formula; space group; case; method; remark; highest phonon wavenumber at q = 0 (without LO–TO splitting) [cm⁻¹]
AuAgBi4; P4/mmm; -; vdW-DF-cx; without LO-TO splitting; 113
Ga4N3As; P3m1; uniaxial [1-100] strain of +3%; GFN1-xTB (tight binding); without LO-TO splitting; 460
scandium niobate (ScNbO4); Cmc2_1; (001)-plane biaxial strain: +0.8%; r2SCAN; without LO-TO splitting; 948
RuGa2Al6; P-62m; -; HISS; without LO-TO splitting; 349
hcp lutetium; -; (11-20)-plane biaxial strain: +1%; PET-OMat-S (machine-learned potential); without LO-TO splitting; 110
TaOCl2Br; C2/m; -; vdW-DF-C09; without LO-TO splitting; 515
Ti2WNi; Fm-3m; -; HSE06; without LO-TO splitting; 281
InAl5As3P3; P3m1; (0001)-plane biaxial strain: -3%, cell clamped out of plane; PBEsol; without LO-TO splitting; 478